Calculated properties

1. Cs₂SnHgBr₆ [No. 225], neutral V_Cs defect, relative to the pure elements, supercell of 40 atoms: PBEsol (remark: doubtful) E_f 3.35 eV
2. W₇Mo₅ [No. 65], neutral W_Mo defect (site 3 of 3), W-rich environment, 24 atoms per supercell: r2SCAN E_f 0.00 eV
3. Hf₃Au₂Al [No. 227], neutral Au_Al defect, relative to the pure elements, supercell of 24 atoms: PET-OMat-S (machine-learned potential) E_f 0.78 eV
4. RhNi₃Ge₄ [No. 6], neutral V_Ni defect (site 1 of 3), relative to the pure elements, supercell of 32 atoms: MACE-MPA-0 (machine-learned potential) E_f 1.20 eV
5. Ni₅ZnAl₂ [No. 65], neutral V_Ni defect (site 3 of 3), relative to the pure elements, supercell of 32 atoms: HSE06 (remark: doubtful: it includes the strain energy of another functional's geometry) E_f 1.53 eV
6. ordered ScSe₀.₇₅S₀.₂₅ [No. 65], neutral V_Se defect (site 2 of 2), relative to the pure elements, supercell of 32 atoms: PBEsol E_f 3.74 eV
7. Ti2W2N3 [I4/mmm], neutral Ti vacancy, 35-atom cell, from the pure elements: r2SCAN E_f 2.73 eV
8. Ge₂SnF₈, neutral Sn_Ge defect in a sheet, relative to the pure elements, supercell of 33 atoms: HSE06 E_f -0.75 eV
9. MgV4AlC2 [P-6m2], neutral Al-on-V antisite (site 1 of 2), 32-atom cell, from the pure elements: LDA (remark: doubtful: it includes the strain energy of another functional's geometry) E_f 1.52 eV
10. ordered In₀.₆₂₅Ga₀.₃₇₅P₀.₇₅Sb₀.₂₅ [No. 42], neutral Cuᵢ defect, relative to the pure elements, supercell of 32 atoms: PBEsol (remark: doubtful) E_f 1.42 eV
11. CsMg₄SbBi₂ [No. 123], neutral Csᵢ defect, relative to the pure elements, supercell of 32 atoms: PET-OMat-S (machine-learned potential) E_f 2.63 eV
12. CsNa₂Bi [No. 59], neutral V_Bi defect, relative to the pure elements, supercell of 32 atoms: PET-OMat-S (machine-learned potential) E_f 2.02 eV